Calculated properties

* Mo3Si [Pm-3n, no. 223], Ge incorporated on the Si sublattice (Ge_Si): DFT (PBEsol) (remark: not checked against measurements) ΔE_f relative to the most stable Ge site (Mo-rich limit set by E_f = 0 for a native defect) 0.00 eV, ΔE_f relative to the most stable Ge site (Si-rich limit set by E_f = 0 for a native defect) 0.00 eV, formation energy relative to the most stable Ge site, at the midpoint of the chemical potential range 0.00 eV